{"compound": "Sc2C", "space_group": "P-3m1, No. 164", "system": "La_Sc defect, 1 out of 18", "method": "vdW-DF", "density of states within about 0.4 eV of the Fermi level [states/eV per atom]": 0.856}
{"compound": "A15 V3Ir", "space_group": "Pm-3n, No. 223", "system": "Mg_V defect, 1 out of 24", "method": "DFT-HSE06", "density of states within about 0.4 eV of the Fermi level [states/eV per atom]": 0.389}
{"compound": "MgCrIn5", "space_group": "P4/mmm, No. 123", "method": "MS0", "density of states within about 0.4 eV of the Fermi level [states/eV per atom]": 0.423, "largest spin moment on one atom [μB]": 3.601}
{"compound": "RuCo8", "space_group": "I4/mmm, No. 139", "method": "TM", "density of states within about 0.4 eV of the Fermi level [states/eV per atom]": 1.163, "spin polarisation near the Fermi level [%]": -41.24, "largest spin moment on one atom [μB]": 1.710}
{"compound": "ScCu5", "space_group": "F-43m", "method": "DFT-r2SCAN", "density of states within about 0.4 eV of the Fermi level [states/eV per atom]": 0.521}
{"compound": "D03 Fe3Ga", "space_group": "Fm-3m", "system": "As substituting for Fe (next to 4 Fe and 4 Ga), 1 in 24", "method": "DFT-r2SCAN", "density of states within about 0.4 eV of the Fermi level [states/eV per atom]": 0.659, "spin polarisation near the Fermi level [%]": -52.67, "largest spin moment on one atom [μB]": 2.761}
{"compound": "Ta2CuAl5", "space_group": "P4/mmm, No. 123", "system": "neutral V_Cu defect, 32 atoms per supercell", "method": "DFT-PBEsol", "density of states within about 0.4 eV of the Fermi level [states/eV per atom]": 0.569}
{"compound": "Ca2Cu4ZnSi3", "space_group": "P-4m2, No. 115", "system": "neutral V_Si defect (4-fold site), 30 atoms per supercell", "method": "DFT (LDA)", "density of states within about 0.4 eV of the Fermi level [states/eV per atom]": 0.429}
{"compound": "Sr2Pt3ZnGe4", "space_group": "C222, No. 21", "method": "DFT-HSE06", "density of states within about 0.4 eV of the Fermi level [states/eV per atom]": 0.328}
{"compound": "VW4Ge2Si8", "space_group": "Fmm2, No. 42", "system": "neutral Ge_W defect (next to 3 Ge and 7 Si), 45 atoms per supercell", "method": "DFT-PBEsol", "density of states within about 0.4 eV of the Fermi level [states/eV per atom]": 0.223}
{"compound": "CaPtCuGa2", "space_group": "I-4m2, No. 119", "system": "neutral V_Cu defect, 25 atoms per supercell", "method": "DFT-r2SCAN", "density of states within about 0.4 eV of the Fermi level [states/eV per atom]": 0.442}
{"compound": "Fe8Co4SiGe3", "space_group": "P-43m, No. 215", "method": "DFT-HSE06", "density of states within about 0.4 eV of the Fermi level [states/eV per atom]": 0.461, "spin polarisation near the Fermi level [%]": -41.83, "largest spin moment on one atom [μB]": 3.126}
{"compound": "Ti2Sn", "space_group": "P6_3/mmc, No. 194", "system": "Co_Sn defect, 1 out of 12", "method": "DFT-PBEsol", "density of states within about 0.4 eV of the Fermi level [states/eV per atom]": 1.024}
{"compound": "Y9ZrIn6", "space_group": "P1, No. 1", "system": "distant dopant pair", "method": "MS0", "density of states within about 0.4 eV of the Fermi level [states/eV per atom]": 0.899}
{"compound": "Ti4AlGeC2", "space_group": "P-6m2", "system": "Si substituting for Ge, 1 in 4", "method": "DFT-r2SCAN", "density of states within about 0.4 eV of the Fermi level [states/eV per atom]": 0.378}
{"compound": "Co5Ga6", "space_group": "C2/m, No. 12", "method": "DFT (LDA)", "density of states within about 0.4 eV of the Fermi level [states/eV per atom]": 0.539}
{"compound": "Zr5Mo", "space_group": "P4/mmm, No. 123", "system": "Ta_Zr defect (next to 4 Mo and 9 Zr), 1 out of 20", "method": "HSE03", "density of states within about 0.4 eV of the Fermi level [states/eV per atom]": 1.229}
{"compound": "BaGa2Ge2", "space_group": "P-3m1, No. 164", "system": "Cu_Ge defect, 16.7% Cu doping", "method": "DFT-r2SCAN", "density of states within about 0.4 eV of the Fermi level [states/eV per atom]": 0.297}
{"compound": "SnSi6CGe6", "space_group": "P1", "system": "neutral Ge vacancy (site 6 of 6), 28-atom cell", "method": "DFT-HSE06", "density of states within about 0.4 eV of the Fermi level [states/eV per atom]": 0.152}
{"compound": "Fe2ZnAl", "space_group": "P4/mmm, No. 123", "method": "DFT-HSE06", "density of states within about 0.4 eV of the Fermi level [states/eV per atom]": 0.314, "spin polarisation near the Fermi level [%]": -30.74, "largest spin moment on one atom [μB]": 3.088}
{"compound": "Ca2Pt3CuAs4", "space_group": "C222, No. 21", "method": "DFT-PBEsol", "density of states within about 0.4 eV of the Fermi level [states/eV per atom]": 0.344}
{"compound": "WMo3N2", "space_group": "P-4m2", "system": "neutral Mo-on-W antisite, 24-atom cell", "method": "r²SCAN+SOC", "density of states within about 0.4 eV of the Fermi level [states/eV per atom]": 0.581}
{"compound": "BaAg2Al2", "space_group": "P4/nmm, No. 129", "system": "neutral Al_Ag defect (5-fold site), 30 atoms per supercell", "method": "DFT-HSE06", "density of states within about 0.4 eV of the Fermi level [states/eV per atom]": 0.452}
{"compound": "YAu3", "space_group": "Pmmn, No. 59", "method": "DFT (LDA)", "density of states within about 0.4 eV of the Fermi level [states/eV per atom]": 0.350}
{"compound": "Nb2W2S5Se3", "space_group": "P1, No. 1", "system": "Cl_Se defect (site 1 of 3), 1 out of 6", "method": "DFT-r2SCAN", "density of states within about 0.4 eV of the Fermi level [states/eV per atom]": 0.392}
{"compound": "Cu6InO8", "space_group": "Fm-3m, No. 225", "system": "Pb_In defect, 1 out of 4", "method": "DFT-PBEsol", "density of states within about 0.4 eV of the Fermi level [states/eV per atom]": 0.444}
{"compound": "LaRh6Ge3As", "space_group": "P-6m2", "system": "Al substituting for Ge, 1 in 9", "method": "r²SCAN-L", "density of states within about 0.4 eV of the Fermi level [states/eV per atom]": 0.406}
{"compound": "Ta2Nb2MoSe10", "space_group": "Cm, No. 8", "system": "Bi_Se defect (site 8 of 10), 1 out of 30", "method": "r²SCAN+D3(BJ)", "density of states within about 0.4 eV of the Fermi level [states/eV per atom]": 0.538}
{"compound": "TiTaSi4", "space_group": "F222, No. 22", "method": "DFT-PBEsol", "density of states within about 0.4 eV of the Fermi level [states/eV per atom]": 0.278}
{"compound": "Pb7Ga2", "space_group": "P-31m, No. 162", "method": "DFT-r2SCAN", "density of states within about 0.4 eV of the Fermi level [states/eV per atom]": 0.466}
{"compound": "MgScIrPt", "space_group": "P4mm", "system": "Zn substituting for Mg, 1 in 8", "method": "DFT-PBEsol", "density of states within about 0.4 eV of the Fermi level [states/eV per atom]": 0.262}
{"compound": "Mo4C3Si", "space_group": "Pmm2, No. 25", "system": "B_C defect (site 2 of 3), 8.33% B doping", "method": "vdW-DF3-opt2", "density of states within about 0.4 eV of the Fermi level [states/eV per atom]": 0.407}